First-principles data

Formula & Case & Method & Remark & Bond dissociation energy at 0 K [eV] \\
\hline
gas-phase dissociation Pt(MeCp) → Pt + MeCp & - & CCSD(T)//ωB97X-D3(BJ) & not checked against measurements; a ground state's spin is unsure & 2.70 \\
dissociation of ZrF$_4$(CO) into ZrF$_3$(CO) and F in the gas phase & - & CCSD(T)//ωB97X-D3(BJ) & not checked against measurements & 6.65 \\
the gas-phase dissociation SbH2(OSiMe3) → SbH(OSiMe3) + H & - & ωB97M-V//ωB97X-D3(BJ) & not checked against measurements & 2.69 \\
gas-phase dissociation GeMe3(NiPr2) → GeMe3 + NiPr2 & - & PBE0-D3(BJ)//ωB97X-D3(BJ) & not checked against measurements & 2.95 \\
the gas-phase dissociation TaCl4(NHMe) → TaCl4 + NHMe & - & CCSD(T)//ωB97X-D3(BJ) & not checked against measurements & 3.53 \\
gas-phase dissociation Y(OH)(OiPr)2 → Y(OiPr)2 + OH & - & r2SCAN-D4//ωB97X-D3(BJ) & not checked against measurements & 5.08 \\
gas-phase dissociation MgCp(CF3) → Mg(CF3) + Cp & - & B2GP-PLYP-D3(BJ)//ωB97X-D3(BJ) & not checked against measurements & 3.64 \\
gas-phase dissociation WHEt5 → WHEt4 + C2H5 & - & ωB97M-V//ωB97X-D3(BJ) & not checked against measurements & 1.49 \\
gas-phase dissociation SeCl(NHtBu) → Se(NHtBu) + Cl & - & CCSD(T)//ωB97X-D3(BJ) & not checked against measurements & 2.53 \\
gas-phase dissociation GaMe2(hmds) → GaMe2 + hmds & hmds: bis(trimethylsilyl)amido & ωB97M-V//ωB97X-D3(BJ) & not checked against measurements & 4.15 \\
gas-phase dissociation Cr(CO)4(NCMe) → Cr(CO)4 + MeCN & NCMe: acetonitrile & r2SCAN-D4//ωB97X-D3(BJ) & not checked against measurements & 1.53 \\
gas-phase dissociation Sn(nBu)Cl2 → SnCl2 + nBu & - & CCSD(T)//ωB97X-D3(BJ) & not checked against measurements & 0.90 \\